First-principles data

monoclinic RbPO3 [P21/c] by DFT-r2SCAN => depth of the self-trapped hole's level 2.72 eV, hole self-trapping energy 1.195 eV
orthorhombic Tl2TiO3 [Pnma] by DFT-r2SCAN => depth of the self-trapped hole's level 0.81 eV, hole self-trapping energy 0.281 eV